Calculated properties

interstitial H near the interface of SiO2 on Si0.75Ge0.25(110) strained to Si, 9.4 Å into the Si0.75Ge0.25 from interface 2, bonded to 1 Ge + 1 Si at charge +1, bonded to 1 Si at charge -1 | HSE06 hybrid DFT (remark: one site in one model; a metastable level; includes a wider rearrangement of the stack; this method missed its lab check) | transition level above valence band of Si0.75Ge0.25 (+1/0): 0.71 eV | transition level below conduction band of Si0.75Ge0.25 (+1/0): 0.18 eV | transition level above valence band of amorphous SiO2 (+1/0): 4.56 eV | transition level below conduction band of amorphous SiO2 (+1/0): 2.91 eV
Cu on Si's site near the interface of pseudomorphic Si0.75Ge0.25 on Si(001), 2.0 Å into the Si0.75Ge0.25 from interface 1, at a site bonded to 4 Si | HISS (remark: one site in one model) | transition level above valence band of Si0.75Ge0.25 (0/-1): 0.35 eV | transition level above valence band of Si0.75Ge0.25 (-1/-2): 0.86 eV